According to r²SCAN+rVV10, an isolated W adatom on Cu(111) whose top layer contains Sn at a fraction of 1/4 (remark: functionals disagree on its spin; the added element's arrangement is assumed) has a distance to the nearest Cu atom (at the easiest hop's saddle) of 2.34 Å, a height above the clean surface's outermost atom (at the easiest hop's saddle) of 1.31 Å, a Bader charge (at the easiest hop's saddle) of 0.26 e and a magnitude of its Hirshfeld spin moment (at the easiest hop's saddle) of 3.09 μB.
At the GGA-PBEsol level, a single Cu adatom on a pseudomorphic Cu bilayer on the Pt(111) surface (remark: the added element's arrangement is assumed) shows a distance to the nearest Cu atom (at the easiest hop's saddle) of 2.31 Å, a height above the clean surface's outermost atom (at the easiest hop's saddle) of 1.56 Å, a Bader charge (at the easiest hop's saddle) of -0.05 e and a magnitude of its Hirshfeld spin moment (at the easiest hop's saddle) of 0.00 μB.
According to GGA-PBEsol, a single Co adatom on one layer of pseudomorphic Cu on Rh(111) (remark: the added element's arrangement is assumed) has a distance to the nearest Cu atom (at the easiest hop's saddle) of 2.25 Å, a height above the clean surface's outermost atom (at the easiest hop's saddle) of 1.58 Å, a Bader charge (at the easiest hop's saddle) of 0.14 e and a magnitude of its Hirshfeld spin moment (at the easiest hop's saddle) of 2.12 μB.